Calculated properties

r2SCAN run on monoclinic Ba2Cu2ThS5 (barium copper thorium sulfide) (No. 12) finished: Pugh's ratio B/G = 1.76, longitudinal wave speed cL = 4.11 km/s, transverse sound velocity = 2.34 km/s, Debye sound velocity vD = 2.60 km/s, Debye temperature = 268 K, amorphous limit of the lattice thermal conductivity = 0.59 W/m·K
r2SCAN+U+rVV10 run on monoclinic InCrCl4 (indium chromium chloride) (No. 15) finished: cell volume per atom = 26.1 Å³ per atom
r2SCAN shifted to the HSE06 gap run on monoclinic LiMg2ScS4 (lithium magnesium scandium sulfide) (No. 10) finished: principal refractive index at 589 nm (axis inclined 41° to c) = 2.44, refractive index for 589 nm light polarised parallel to the b-axis = 2.49, n (λ = 589 nm, E at 22° to a) = 2.56
r2SCAN run on VPN3 (Amm2) finished: per-atom electron population of the occupied V(3d) states = 3.2, mean energy of the filled vanadium 3d states measured from the Fermi level = -3.97 eV, per-atom electron population of the occupied P(3p) states = 1.2, mean energy of the filled phosphorus 3p states measured from the Fermi level = -7.68 eV, per-atom electron population of the occupied N(2p) states = 4.2, mean energy of the filled nitrogen 2p states measured from the Fermi level = -5.15 eV
r2SCAN run on hexagonal YNiSb (yttrium nickel antimonide) (No. 186) finished: avg. Bader charge (Y) = 1.63 e, avg. Bader charge (Ni) = -0.63 e, avg. Bader charge (Sb) = -1.00 e
r2SCAN+rVV10 run on monoclinic KN2H6Cl (No. 15) finished: dNN(N–H) = 1.02 Å, dNN(H–Cl) = 2.43 Å, dNN(K–N) = 2.91 Å
r2SCAN run on ZnZrNb2O8 (P2) finished: elastic constant C44 = 55.8 GPa, elastic constant C55 = 85.8 GPa, elastic constant C66 = 29.4 GPa, elastic constant C15 = -1.4 GPa, elastic constant C25 = -17.1 GPa, elastic constant C35 = 8.8 GPa
r2SCAN run on orthorhombic Sn2Pb4Sb2O13 (No. 44) finished: splitting of the top two valence bands = 0.01 eV